First-principles data

Task: estimate the transition-state theory on r2SCAN+rVV10 result for one NH3 molecule in a-SiOₓ (x = 1.75, Si40O70 model) (remark: not checked against measurements; the glass is a bond-switching model; may hold only below about 10^3 Pa; uncertain by an order of magnitude or more; a real film may be far more permeable; in some cells a lower path may be missing).
Answer: median log10 gas permeability over 5 cells (mol·m⁻¹·s⁻¹·Pa⁻¹, dilute limit, 25 °C) -25.3

Task: estimate the transition-state theory on r2SCAN+rVV10 result for one Ne atom in amorphous ZrSiO4 network (remark: not checked against measurements; a learned potential made the glass; uncertain by an order of magnitude or more; a real film may be far more permeable).
Answer: median log10 gas permeability over 5 cells (mol·m⁻¹·s⁻¹·Pa⁻¹, dilute limit, 25 °C) -34.2, median log10 gas permeability over 5 cells (mol·m⁻¹·s⁻¹·Pa⁻¹, dilute limit, 200 °C) -26.6, median log10 gas permeability over 5 cells (mol·m⁻¹·s⁻¹·Pa⁻¹, dilute limit, 400 °C) -22.8 and median log10 gas permeability over 5 cells (mol·m⁻¹·s⁻¹·Pa⁻¹, dilute limit, 900 °C) -18.9